* gaseous HfEtCl3, name: trichloro(ethyl)hafnium: B2GP-PLYP-D3(BJ)//ωB97X-D3(BJ) (remark: not checked against measurements) first vertical ionization energy 9.89 eV, adiabatic ionisation potential (AIP) 9.04 eV, vertical electron affinity 0.04 eV, adiabatic electron affinity Eea 0.68 eV, vertical photodetachment energy of the anion 1.73 eV
* short-circuited Pd(001)/PbTiO₃(001)/Pd(001) capacitor with a tetragonal P4mm film, 17 cation planes thick, ending in TiO2, fcc Pd strained to fit the film, abrupt single-domain model, at the interface that the polarization points toward: r2SCAN+rVV10 (remark: not checked against measurements) O(film)–Pd(electrode) contacts per unit interface area 13.3 per nm², minimum d(O–Pd) across the interface (film O, electrode Pd) 2.29 Å, average contact length d_avg from oxygen in the film to palladium in the electrode 2.29 Å, Ti(film)–Pd(electrode) contacts per unit interface area 26.6 per nm², minimum d(Ti–Pd) across the interface (film Ti, electrode Pd) 2.79 Å, average contact length d_avg from titanium in the film to palladium in the electrode 2.79 Å
* rearranged amorphous SiO₂ surface with free OH at an adsorbed HCl coverage of 5.5 nm⁻², in-plane supercell area: 1.45 nm2: r2SCAN+rVV10 (remark: a rebuilt layer, which a real surface needn't reach; one patch of a glass that a learned potential made) q_Cl from Bader charge analysis, averaged over added Cl with 1 Si in the first coordination shell -0.78 e, d_Cl-Si (avg.), added Cl bound to 1 Si 2.025 Å
* InGaZnO₄ (indium gallium zinc oxide) (space group P2/m, monoclinic), N_O–Al_Ga pair, Ga and Zn ordered in rows, charge +2, C1 but nearly Cs symmetry, atom: the defect's Al, with 4 O and 1 N as neighbours: r2SCAN meta-GGA (remark: the defect has a further local mode, which wasn't calculated) Einstein frequency along the stiffest axis (all other atoms fixed) 561 1/cm, Einstein wavenumber along the intermediate principal axis (all other atoms fixed) 528 1/cm, ν̃_E (softest axis, all other atoms fixed) 428 1/cm
* Rh (space group Fm-3m, cubic), Zn replacing Rh at the peak of the γ-surface path for a 1/6[11-2] displacement on (111): r2SCAN meta-GGA Bader charge on Zn at the site closest to the fault plane 0.50 e, dNN(Zn), site closest to fault plane 2.634 Å, QTAIM charge of Zn at a site remote from the fault 0.52 e, Zn nearest-neighbour distance far from the fault plane 2.684 Å, defect relaxation volume away from the fault, in the bulk-like region -0.3 Å³
* indium zinc oxide (amorphous, 1 In per 2 Zn), Zn atom (bonded to 4 O; 3.94 Å from the defect) (the lower in shift of 2 such) at an O vacancy holding two H (charge +2; as one H on metal and a hydroxyl; the missing O was bonded to 2 In and 2 Zn; nearest metals Zn at 2.0 Å, In at 2.1 Å, In at 2.6 Å, Zn at 3.0 Å and Zn at 3.0 Å): r2SCAN meta-GGA (remark: not checked against measurements; a learned potential made the glass; without the cell's charged background, about 0.2 eV higher per unit of positive charge; with the core hole its sign may differ) Zn 1s binding energy shift in the initial-state approximation, relative to the Zn mean in the pristine film 0.29 eV, initial-state chemical shift of the Zn 1s XPS binding energy from the same atom's defect-free value 0.02 eV
* hexagonal close-packed Na, r2SCAN lattice parameters and atomic positions: DFT (PBEsol) average carrier speed at the Fermi level 10.3 ×10⁵ m/s
* the reaction NH3* → NH2* + H* on Mo(321) precovered with 9.0 C per nm², 1.11 nm² cell: harmonic transition-state theory on RPBE//rev-vdW-DF2 (remark: the surface itself rearranges; the search may have missed a lower arrangement of the layer; may include a further rebuilding of the surface; any barrier to entering the layer is left out) log10 of the unblocked reaction probability per gas-surface encounter at 300 °C (no blocking by the layer) -5.0
* GaAs (110) surface, bare before adsorption, with 17.7 × 10¹⁴ Cl atoms/cm² adsorbed, removal of one surface atom as AsCl3(g), in-plane supercell area: 1.35 nm2: rev-vdW-DF2//r2SCAN+rVV10 (remark: not checked against measurements; a rebuilt layer, which a real surface needn't reach; an upper bound) minimum removal energy over the sites sampled, any ligands coming from the surface 0.49 eV
* K atom adsorbed on the surface of a freestanding 1T-PtSe₂ monolayer: HSE06 hybrid DFT (remark: depends on the cell's size; not checked against measurements) binding energy of the free neutral atom to the sheet (positive if bound) 1.76 eV
* clean Si(001)-2x1 with its in-plane lattice constant changed by −1.5%, reaction GeH4(g) → GeH3* + H* (dissociative adsorption) at the two atoms of one dimer (bare Si and bare Si), 2.29 nm² simulation cell: r2SCAN+rVV10 (remark: this method missed its lab check on barriers) activation energy from the adsorbed state 0.36 eV, relative energy of the transition state (zero = separated reactants) -0.10 eV, reverse barrier 2.27 eV
* gas-phase reaction Se(nPr)2 → SeH(nPr) + propene: PBE0-D3(BJ) (remark: not checked against measurements) single-step barrier height in enthalpy at 298 K 267.0 kJ mol⁻¹, ΔS^‡ for one step at 298 K, 1 bar 11 J/(mol K)